Co$_{2}$Fe$_{3}$Y (P6/mmm, No. 191) by DFT-r2SCAN -> largest atomic moment 2.84 μB, magnetisation 1.45 T, size of the spin polarisation at Fermi level 54 %, lead of parallel spins over the best other order 167 meV per magnetic atom
Gd$_{2}$Ca$_{2}$O$_{5}$ (C2/m, No. 12) by DFT-r2SCAN (remark: the magnetic order is undecided) -> largest atomic moment 6.84 μB, magnetisation 0.00 T, lead of parallel spins over the best other order -3 meV per magnetic atom
MgGd$_{2}$O$_{4}$ (Pbam, No. 55) by DFT-r2SCAN -> largest atomic moment 6.85 μB, magnetisation 0.00 T, lead of parallel spins over the best other order -2 meV per magnetic atom
LiFeAs (P4/nmm) by DFT-PBEsol -> largest atomic moment 1.14 μB, magnetisation 0.00 T, size of the spin polarisation at Fermi level 0.00 %, lead of parallel spins over the best other order -31 meV per magnetic atom
AuPdV (C2/c, No. 15) by DFT-r2SCAN -> largest atomic moment 1.94 μB, magnetisation 0.00 T, size of the spin polarisation at Fermi level 0.00 %, lead of parallel spins over the best other order -188 meV per magnetic atom
ZnNiSb2S5 (Pbcm) by r²SCAN+rVV10 -> largest atomic moment 1.18 μB, magnetisation 0.00 T, lead of parallel spins over the best other order -84 meV per magnetic atom
MnLiP (P4/nmm, No. 129) by DFT-r2SCAN -> largest atomic moment 3.83 μB, magnetisation 0.00 T, lead of parallel spins over the best other order -525.9 meV per magnetic atom
Bi2NiHfO6 (P21/c) by r²SCAN+U+rVV10 -> largest atomic moment 1.72 μB, magnetisation 0.00 T, lead of parallel spins over the best other order -2 meV per magnetic atom
PdNi$_{4}$ (I4/m, No. 87) by r²SCAN+rVV10 -> largest atomic moment 0.86 μB, magnetisation 0.70 T, size of the spin polarisation at Fermi level 75 %, lead of parallel spins over the best other order 62 meV per magnetic atom
RuNi$_{3}$MgLi$_{3}$O$_{8}$ (P2, No. 3) by DFT-HSE06 -> largest atomic moment 1.69 μB, magnetisation 0.00 T, lead of parallel spins over the best other order -31 meV per magnetic atom
MoScO$_{2}$ (P-1, No. 2) by DFT-r2SCAN -> largest atomic moment 0.68 μB, magnetisation 0.00 T, size of the spin polarisation at Fermi level 0.00 %
CrAg$_{2}$Si (P4/nmm, No. 129) by DFT-r2SCAN -> largest atomic moment 3.09 μB, magnetisation 0.00 T, size of the spin polarisation at Fermi level 0.00 %